First-principles data

TASK predicts that an O vacancy near the interface of amorphous SiO2 on amorphous InGaZnO4 (2.2 Å into the amorphous InGaZnO4 from interface 2) (remark: one site in one model; shallow levels aren't counted; the defect moves or rebonds away from this site; a lower structure may be missing) has a stable charge state q at EF = EV (amorphous InGaZnO4) of 2 e and a q at EF = E_CBM of amorphous InGaZnO4 of 0.00 e.
HISS gives an O vacancy whose neighbors include 2 N in place of 2 O, near the interface of a-Al2O3 on a-InGaZnO4 (z = 2.0 Å into amorphous Al2O3, with z = 0 at interface 1) (remark: one site in one model; shallow levels aren't counted; includes a wider rearrangement of the stack) a stable charge state q at EF = EV (amorphous InGaZnO4) of 4 e and a q at EF = E_CBM of amorphous InGaZnO4 of 1 e.